Simulation summary

PBEsol+DMFT gives neutral V(Hf) in Hf2CrRh (P4/mmm) (32 atoms per supercell) a largest long-lived d-shell local moment in the paramagnetic state of 2.026 Bohr magnetons and a maximum instantaneous local moment of a d shell of 2.731 Bohr magnetons.
PBEsol+DMFT gives Ti2Ta2Zn(001) surface (Fmmm) (slab thickness = 11.0 Å) a largest long-lived d-shell local moment in the paramagnetic state of 0.262 Bohr magnetons, a maximum instantaneous local moment of a d shell of 1.659 Bohr magnetons and a quasiparticle mass enhancement of 1.166.
PBEsol+DMFT predicts that neutral H(i) in RuPt2 (I4/mmm) (27 atoms per supercell) has a largest long-lived d-shell local moment in the paramagnetic state of 0.307 Bohr magnetons and a maximum instantaneous local moment of a d shell of 1.619 Bohr magnetons.
PBEsol+DMFT gives LaCrF6(001) surface (Fm-3m) (slab thickness = 12.6 Å) a largest long-lived d-shell local moment in the paramagnetic state of 2.929 Bohr magnetons and a maximum instantaneous local moment of a d shell of 3.010 Bohr magnetons.
PBEsol+DMFT gives Ga(Al) in L21 TiCo2Al (on 1 of 8 sublattice sites) a largest long-lived d-shell local moment in the paramagnetic state of 0.363 Bohr magnetons and a maximum instantaneous local moment of a d shell of 1.581 Bohr magnetons.
PBEsol+DMFT gives V2IrTe6(010) surface (C2/m) (slab thickness = 4.0 Å) a largest long-lived d-shell local moment in the paramagnetic state of 1.034 Bohr magnetons, a maximum instantaneous local moment of a d shell of 2.136 Bohr magnetons and a quasiparticle mass enhancement of 2.069.
PBEsol+DMFT gives Cr5Te6Se2 (C2/m) a largest long-lived d-shell local moment in the paramagnetic state of 3.381 Bohr magnetons and a maximum instantaneous local moment of a d shell of 3.606 Bohr magnetons.
PBEsol+DMFT predicts that TiTaGe(001) surface (I4/mmm) (slab thickness = 7.1 Å) has a largest long-lived d-shell local moment in the paramagnetic state of 0.293 Bohr magnetons, a maximum instantaneous local moment of a d shell of 1.648 Bohr magnetons and a quasiparticle mass enhancement of 1.219.